According to r2SCAN+rVV10, NiTe2O6F2 [P-3] (on the lattice of PtTe2O6F2) has a mean distance to the nearest neighbour of 1.939 Å and a mean distance from the Ni site to its 6 nearest neighbours of 2.103 Å. At the GGA-PBEsol level, tricobalt nitride (Co₃N) [P6₃22] (+1.6% biaxial strain in (101̄0), no Poisson relaxation) shows a mean distance to the nearest neighbour of 1.859 Å, a shortest distance from N to its first shell of neighbours of 1.859 Å and a longest distance from N to its first shell of neighbours of 1.867 Å.